| crystal | symmetry | method | result |
|---|---|---|---|
| ThPuBr6 | R-3 | r2SCAN+U | field gradient Vzz (Th) -1.05 ×10²¹ V/m²; field gradient's asymmetry (Th) 0.00; quadrupole coupling size (Th) 79.1 MHz; highest NQR line (Th) 23.7 MHz; field gradient Vzz (Br) 11.0 ×10²¹ V/m²; field gradient's asymmetry (Br) 0.38 |
| Ag3Zr | Pmmn | DFT-r2SCAN | absorption of a small sphere in water (400 to 700 nm) 21 μm²/μm³; absorption of a small sphere in water (700 to 1350 nm) 5.5 μm²/μm³ |
| BaMgPt2Si2 | P-3m1 | DFT-r2SCAN | reflectance (450 nm) 37 %; reflectance (550 nm) 50 %; reflectance (633 nm) 59 %; reflectance (650 nm) 60 % |
| Br6K2LaTl | R3 | r2SCAN shifted to the HSE06 gap with spin–orbit coupling | refractive index at 589 nm (across c) 1.80; refractive index at 589 nm (along c) 1.78 |